{"compound": "CaGeTe2", "space_group": "Pm", "method": "r²SCAN", "lattice contribution to the thermal conductivity at 300 K, maximized over direction (Boltzmann equation, r2SCAN functional) [W/mK]": 4.62}
{"compound": "hexagonal AlNiCe", "space_group": "P-62m, #189", "method": "r²SCAN", "mean atomic volume [Å^3/atom]": 18.3}
{"compound": "tetragonal Sn4AgRu", "space_group": "I422, #97", "system": "spin-orbit: if heavy", "method": "Eliashberg theory (on r²SCAN's linear response, with PBEsol's spin-orbit correction)", "ξ_clean (r²SCAN, incl. spin-orbit coupling correction, if any) [nm]": 1045, "λ⟨ω²⟩ [meV²]": 72.2}
{"compound": "orthorhombic CoVAs", "space_group": "Pnma, #62", "method": "r²SCAN", "shear modulus G [GPa]": 107, "modulus of elasticity [GPa]": 266}
{"compound": "hexagonal ThLu3", "space_group": "P63/mmc, #194", "method": "r²SCAN", "remark": "the magnetic order is undecided", "magnetic moment per atom [Bohr magnetons per atom]": 0.23}
{"compound": "orthorhombic Ti2NdLiO6", "space_group": "Pmc21, #26", "method": "the Bethe-Salpeter equation (on r²SCAN's bands)", "S_1 exciton binding energy (BSE) [eV]": 0.744, "singlet–triplet energy gap ΔE_ST [meV]": 129.7, "oscillator strength f of the lowest-energy bright exciton, maximized over light polarization [per nm³]": 0.4, "total oscillator strength of the lowest bright exciton [per nm³]": 0.13, "splitting between the lowest singlet and the first non-dark singlet [meV]": 47, "splitting between the lowest singlet and the lowest bright exciton [meV]": 119}
{"compound": "ZnAl2GeN4", "space_group": "I-42m", "method": "r²SCAN", "shear modulus G [GPa]": 117, "modulus of elasticity [GPa]": 294}
{"compound": "tetragonal TiCu6O8", "space_group": "I422, #97", "method": "r²SCAN+U", "remark": "without scattering by spins", "κ_ph,a (300 K, r2SCAN+U BTE) [W/mK]": 6.71, "lattice contribution to the thermal conductivity along b at 300 K (Peierls–Boltzmann equation, r2SCAN with a Hubbard U correction) [W/mK]": 6.71, "lattice thermal conductivity along the c axis at 300 K (BTE, r2SCAN+U) [W/mK]": 6.74, "largest eigenvalue of κ_lat (r2SCAN+U, phonon BTE, T = 300 K) [W/mK]": 6.74, "r2SCAN+U BTE mean phonon thermal conductivity at 300 K neglecting phonon-isotope scattering [W/mK]": 6.83}
{"compound": "orthorhombic SmO2H2Cl", "space_group": "Pnma, #62", "method": "derived from HSE06+D3, and from the Bethe-Salpeter equation (on r²SCAN's bands, from G0W0's gap), with any spin-orbit correction", "first bright exciton energy with spin-orbit correction [eV]": 7.40}
{"compound": "TcRu3", "space_group": "P63/mmc", "method": "r²SCAN", "enthalpy of formation [eV atom⁻¹]": -0.07}
{"compound": "Sc2Sn2O7", "space_group": "P21/c", "method": "r²SCAN, of the electrons alone, at long wavelengths", "optical birefringence": 0.063, "refractive index n": 1.960}
{"compound": "tetragonal SmSbTe(001) slab", "space_group": "P4/nmm, #129", "method": "r²SCAN", "electron work function [eV]": 5.48}
{"compound": "orthorhombic MgLi2H4", "space_group": "Pbam, #55", "method": "HSE", "calculated min. direct gap [eV]": 5.20}
{"compound": "orthorhombic Au7Y3Si4", "space_group": "Immm, #71", "method": "r²SCAN, from the optical spectrum", "intraband plasma energy ħω_p [eV]": 3.22}
{"compound": "orthorhombic K3BrCl2", "space_group": "Immm, #71", "method": "optB86b-vdW", "mean atomic volume [Å^3/atom]": 32.1}
{"compound": "BaIn2Sb4", "space_group": "Pnma", "method": "AMSET without the carriers' screening of phonons (r²SCAN's bands fitted to HSE06's, with spin-orbit coupling)", "thermoelectric power from AMSET for 10¹⁹ electrons/cm³ at 600 K [μV/K]": -314, "Fröhlich scattering rate for electrons in the pristine material at 600 K [per ps]": 64.4}